Simulation summary

With r²SCAN+rVV10, we obtain for CaTiO3 (perovskite, 8 f.u.) with 1 Mg-for-Ti and 2 Nb-for-Ti substitutions (stress-free P1 structure, lowest-energy arrangement identified) (remark: not checked against measurements) an average Nb bond length of 1.976 Å, a shortest Nb bond length of 1.926 Å, an effective co-ordination number of niobium of 5.9, a maximum displacement d_max of Nb from its ideal site of 0.02 Å and a maximum displacement d_max of O from its ideal site of 0.53 Å.